DFT results

Formula & Symmetry & Functional & Bulk modulus B$_0$ [GPa] \\
\hline
monoclinic SnPbGe$_2$ (tin lead germanide) & Pm, No. 6 & PET-MAD-S 1.6 (machine-learned potential) & 47 \\
trigonal Sn$_2$GeSeTe$_2$ & P3m1, No. 156 & PET-MAD-S 1.6 (machine-learned potential) & 28 \\
L12 Pd3Au & Pm-3m & PET-MAD-S 1.6 (machine-learned potential) & 157 \\
tetragonal YLuB$_4$C$_4$ & P4/m, No. 83 & PET-MAD-S 1.6 (machine-learned potential) & 162 \\
trigonal TiSiC$_2$ & P3m1, No. 156 & DFT-PBE & 180 \\
tetragonal intermetallic Co$_2$Cu & I4/mmm, No. 139 & SevenNet-l3i5 (machine-learned potential) & 192 \\
monoclinic ordered Na$_{0.5}$Li$_{0.5}$TiO$_2$ & C2/m, No. 12 & PET-OMat-S (machine-learned potential) & 112 \\
orthorhombic Nb$_2$OC & Imm2, No. 44 & SevenNet-0 (machine-learned potential) & 254 \\
L10 CuNi & P4/mmm, No. 123 & DFT-PBEsol & 201 \\
InAlGa2O6 & R3 & SevenNet-l3i5 (machine-learned potential) & 187 \\
orthorhombic intermetallic Ta$_2$WMo$_2$ & Fmmm, No. 69 & PET-OMat-S (machine-learned potential) & 233 \\
orthorhombic W$_2$MoSi$_6$ (tungsten molybdenum silicide) & C222, No. 21 & DFT-PBE & 216 \\
trigonal B$_6$N$_3$As$_2$P & P31m, No. 157 & PET-OMat-S (machine-learned potential) & 187 \\
cubic intermetallic Fe$_3$Mo & Fm$\bar{3}$m, No. 225 & EAM (force field) & 208 \\
orthorhombic TiNiGeSi & Pmn2$_1$, No. 31 & MACE-MPA-0 (machine-learned potential) & 140 \\
monoclinic ordered W$_{0.5}$Mo$_{0.5}$O$_2$ & Cm, No. 8 & CHGNet 0.3.0+D3(BJ) (machine-learned potential) & 58 \\
tetragonal BaCoNiAs$_2$ (barium cobalt nickel arsenide) & I$\bar{4}$m2, No. 119 & SevenNet-l3i5 (machine-learned potential) & 61 \\
orthorhombic PtNiGeSi & Pmm2, No. 25 & DFT-PBEsol & 172 \\
Mg4Te3S & Pm-3m & PET-OMAD-S (machine-learned potential) & 59 \\
orthorhombic Cs$_3$Rb$_3$Cl$_3$I$_2$Br & Cmm2, No. 35 & DFT-PBEsol & 16 \\
Mg3CdO4 & Pm-3m & MACE-MPA-0 (machine-learned potential) & 141 \\
orthorhombic intermetallic NbMo$_2$ & Fmmm, No. 69 & DFT-PBEsol & 250 \\
monoclinic ordered LuTa$_{0.5}$Nb$_{0.5}$O$_4$ & P2, No. 3 & MACE-MPA-0 (machine-learned potential) & 121 \\
monoclinic ordered Sc$_{0.6}$Al$_{0.3}$In$_{0.1}$N & Pm, No. 6 & PET-MAD-S 1.6 (machine-learned potential) & 213 \\